First-principles data

formula & case & theory & remark & migration barrier for a neighbouring Ni atom jumping into the vacancy [eV] \\
\hline
a vacancy of Ni in amorphous Ni50Ta50 & mean over sites & PBEsol on r²SCAN geometries & not checked against measurements; a learned potential made the glass; only 2 sites gave a value; sites were chosen for an easy hop of the host's atom & 1.49 \\